Simulation summary

Crystal & Symmetry & Case & Theory & Remark & Result \\
\hline
Co2Ge & Pnma & (100) surface, 7.4 Å film & r2SCAN & - & magnetic moment per atom 0.91 Bohr magnetons per atom \\
orthorhombic MnRhP & #62 & (010)-oriented surface, d$_{slab}$ = 5.4 Å & HSE06 & - & D(E) averaged from about 0.2 eV below to about 0.2 eV above E$_F$ 0.453 states/eV per atom; spin polarization P close to the Fermi level 12.15 % \\
Cs2Li2ThSe4 & C2/m & neutral Li-on-Se antisite (3-fold site), 27-atom cell, from the pure elements & LDA & doubtful: it includes the strain energy of another functional's geometry & defect formation enthalpy ΔH$_f$ 5.19 eV \\
monoclinic RuPt$_2$Al$_4$ & #12 & - & r2SCAN & - & D(E) averaged from about 0.4 eV below to about 0.4 eV above E$_F$ 0.273 states/eV per atom \\
6R-TaS$_2$ & #160 & Pt$_\text{Ta}$ (site 1 of 2), 1 out of 8 & SevenNet-0 (machine-learned potential) & doubtful: it includes the strain energy of another functional's geometry & energy of substitution 2.23 eV \\
cubic Au$_3$Zn & #221 & - & r2SCAN & - & cell parameter a 4.056 Å; crystallographic density D$_x$ 16.33 g/cm^3; mean nearest-neighbour distance 2.868 Å; mean bond length at the Zn site for 12-fold coordination 2.868 Å \\
hexagonal LaH$_3$O$_3$ & - & (0001)-oriented surface, d$_{slab}$ = 3.8 Å & r2SCAN & - & electron affinity 1.08 eV \\
monoclinic Ga$_3$Al$_2$PAs$_4$ & #8 & - & LDA & - & calculated bandgap energy 1.02 eV \\
tetragonal ZrNbGa & #129 & neutral Nb$_\text{Zr}$, supercell size: 24 atoms & HSE06 & - & D(E) averaged from about 0.4 eV below to about 0.4 eV above E$_F$ 0.620 states/eV per atom \\
Rh5Ga2Ge & Pbam & neutral Ge-on-Ga antisite, 32-atom cell, from the pure elements & HSE06 & doubtful: it includes the strain energy of another functional's geometry & defect formation enthalpy ΔH$_f$ 0.21 eV \\
tetragonal Ag$_2$CdSiTe$_4$ & #121 & (100)-oriented surface, d$_{slab}$ = 15.7 Å & HSE06 & - & calculated bandgap energy 1.49 eV \\
monoclinic VSn$_4$Se$_{10}$ & #12 & two-dimensional crystal, 1 layer thick & HSE03 & doubtful: this k-mesh is coarse for a metal & work function Φ 6.30 eV \\
tetragonal Cs$_2$TeCl$_4$I$_2$ & #139 & - & HSE06 & - & calculated direct gap E$_g$,dir 2.782 eV; directionally averaged hole effective mass (harmonic mean) 1.528 m0 \\
tetragonal CrAl$_3$ & #139 & Sb$_\text{Cr}$, 1 out of 8 & HSE06 & - & D(E) averaged from about 0.4 eV below to about 0.4 eV above E$_F$ 0.263 states/eV per atom; spin polarization P close to the Fermi level -4.11 %; total spin moment m$_s$ of the cell 3.549 μ_B; largest single-site spin moment (m$_{max}$) 3.582 μ_B \\
tetragonal Zr$_{12}$In$_3$Ga & #123 & neutral Zr$_\text{In}$ (site 1 of 2), pure-element reservoirs, 32-atom supercell & SOGGA11 & doubtful: it includes the strain energy of another functional's geometry & defect formation enthalpy ΔH$_f$ 1.67 eV \\
orthorhombic Hf$_2$MoPtSi$_2$ & #26 & (010)-oriented surface, d$_{slab}$ = 15.4 Å & r2SCAN & - & D(E) averaged from about 0.2 eV below to about 0.2 eV above E$_F$ 0.707 states/eV per atom \\